DFT results

crystal & case & functional & remark & result \\
\hline
gaseous GaPhCl2 & name: dichloro(phenyl)gallium & ωB97M-V without VV10//ωB97X-D3(BJ) & - & dipole moment 3.44 D \\
isolated system of one neutral rubidium atom and one neutral lanthanum atom & μ < 0 if La is δ−, lowest-energy electronic solution found & scalar-relativistic r2SCAN & - & dipole moment (1.4 Å apart) 0.09 D; dipole moment (1.5 Å apart) -0.38 D; dipole moment (1.6 Å apart) 0.23 D; dipole moment (1.8 Å apart) -0.20 D; dipole moment (2 Å apart) -1.04 D; dipole moment (2.2 Å apart) -2.31 D \\
gaseous Zr(nPr)(OMe)3 & - & PBE0-D3(BJ) & - & dipole moment 1.96 D; HOMO energy -6.43 eV; calculated HOMO-LUMO gap 6.08 eV; zero-point energy 566.8 kJ/mol; standard entropy at 298 K 570 J/(mol K); harmonic wavenumber of the strongest infrared band 1209 cm-1 \\
gaseous NbCl4(SMe) & name: tetrachloro(methanethiolato)niobium & ωB97M-V without VV10//ωB97X-D3(BJ) & - & dipole moment 2.17 D \\
an isolated pair of neutral As and Sb atoms & lowest electronic state found, positive if the Sb end is positive & scalar-relativistic r2SCAN & - & dipole moment (0.7 Å apart) -1.68 D; dipole moment (0.8 Å apart) -1.06 D; dipole moment (0.9 Å apart) -0.27 D; dipole moment (1 Å apart) 0.21 D; dipole moment (1.1 Å apart) 0.41 D; dipole moment (1.2 Å apart) 0.48 D \\
gaseous OsCl4 & name: osmium tetrachloride & ωB97M-V without VV10//ωB97X-D3(BJ) & a ground state's spin is unsure & dipole moment 0.00 D \\
gaseous Al(OH2) & name: aquaaluminium & ωB97M-V without VV10//ωB97X-D3(BJ) & a structure keeps a stray imaginary mode & dipole moment 4.39 D \\
gaseous WHCp2 & - & ωB97X-D3(BJ) & - & dipole moment 1.03 D \\